{"compound": "wurtzite AlN with Mg on 18.8% of the cation sites and compensating vacancies on 6.25% of the N sites", "system": "stress-free, one quasi-random Al39Mg9N45 cell", "method": "DFT (r2SCAN)", "remark": "the same calculation in r2SCAN+rVV10 missed its lab check", "electromechanical coupling factor kt² [%]": 13.6}
{"compound": "SiH(NMe2)3 adsorbed on amorphous SiO2 with 4.1 Si-CH3 per nm²", "system": "molecular adsorbate, areal density 0.69 nm⁻²", "method": "HSE06-D3//r²SCAN+rVV10", "remark": "not checked against measurements; one small patch, and a learned potential made the glass", "ΔE_ads (negative means binding) [eV]": -0.77}
{"compound": "4H-SiC", "system": "interstitial N diffusion, path: the lowest for long-range travel within one plane, charge -1", "method": "DFT (r2SCAN)", "remark": "a rival form or path lies close; not checked against measurements", "Em(ΔV/V0 = -1.5%, hydrostatic strain) [eV]": 2.506, "Em(ΔV/V0 = +1.5%, hydrostatic strain) [eV]": 2.443, "Em at -2% biaxial (001) in-plane strain [eV]": 2.397, "Em at +2% biaxial (001) in-plane strain [eV]": 2.437, "lowest migration barrier over all orientations with uniaxial stress along [100] giving -1% strain [eV]": 2.482, "lowest migration barrier over all orientations with uniaxial stress along [100] giving +1% strain [eV]": 2.479}
{"compound": "In-substituted wurtzite Ga₀.₇₅Sc₀.₂₅N (8.33% cation-site substitution)", "system": "unstressed, one Ga₃₂Sc₁₂In₄N₄₈ SQS, +P to −P along the lowest unconstrained path located, 48 f.u. switched", "method": "HSE06 on r²SCAN+rVV10 geometries", "remark": "not checked against measurements", "energy barrier for polarization reversal [meV per formula unit]": 82.9}
{"compound": "first transition state in the aqueous cleavage of the Si-H bond of Si(GeH3)(SiH3)2-H (a cluster model of SiGe) by water", "system": "3 further explicit waters, in pure water, associative path; at this point: Si-O forms and 2 H transfers", "method": "B3LYP-D4/C-PCM", "Si–H_LG distance (LG: leaving group) [Å]": 1.488, "magnitude of the unstable-mode frequency [1/cm]": 511, "interatomic distance r(Si-O) for the developing bond [Å]": 1.827, "∠(incoming group···central atom–leaving group) [degrees]": 95}
{"compound": "amorphous phase of InGaZnO₄ (270 K/ps quench)", "system": "Zn atom (bonded to 4 O; 2.67 Å from the defect) at an O vacancy holding one H (charge +1; as H on metal; the missing O was bonded to 1 In, 1 Ga and 1 Zn; nearest metals Ga at 2.0 Å, In at 2.1 Å, Zn at 2.7 Å, In at 3.1 Å and Ga at 3.4 Å)", "method": "DFT (r2SCAN)", "remark": "not checked against measurements; a learned potential made the glass; without the cell's charged background, about 0.2 eV higher per unit of positive charge; with the core hole its sign may differ", "initial-state Zn 1s core-level binding energy shift relative to the Zn average in the defect-free film [eV]": 0.40, "defect-induced initial-state shift in the Zn 1s binding energy of the same atom [eV]": 0.52}
{"compound": "gaseous WMe4", "system": "name: tetramethyltungsten", "method": "B2GP-PLYP-D3(BJ)//ωB97X-D3(BJ)", "remark": "the singlet is spin-contaminated, so the true gap is probably about twice this", "S–T gap E_singlet − E_triplet (without ZPVE) [eV]": 0.38}
{"compound": "gaseous RuMeF3⁺", "system": "doublet, rearranged, cation of: trifluoro(methyl)ruthenium", "method": "r²SCAN-D4//ωB97X-D3(BJ)", "remark": "a ground state's spin is unsure; lacks the spin-orbit correction", "ΔE_elec (quartet − doublet) [eV]": -0.61}
{"compound": "Ru at the Σ5 [001] symmetric tilt grain boundary with (310) boundary plane in fcc Rh", "system": "1.09 at/nm² of solute", "method": "RPBE", "remark": "the same calculation in r2SCAN missed its lab check", "strongest-binding-site segregation energy, relative to the most stable site in bulk Rh (negative if bound) [eV]": -0.08}
{"compound": "w-GaN:Sc with Sc at 33.3% of cation sites, filling adjacent (0001) cation layers successively", "system": "relaxed lattice, Ga₃₂Sc₁₆N₄₈ simulation cell", "method": "r²SCAN+rVV10", "remark": "not checked against measurements", "piezoelectrically stiffened longitudinal sound velocity along the c axis [km s⁻¹]": 7.66}
{"compound": "Ta", "space_group": "Im-3m", "system": "Mn on Ta's site", "method": "optB86b-vdW on r²SCAN geometries", "remark": "not checked against measurements", "dissolution energy of Mn, referenced to bulk Mn [eV]": 0.05}
{"compound": "isolated krypton atom on freestanding graphene with a one-ring, six-atom nanopore whose 6 rim carbons are replaced by oxygen", "method": "r²SCAN+rVV10", "ZPE correction (permeation TS minus free-gas reference) [eV]": 0.019}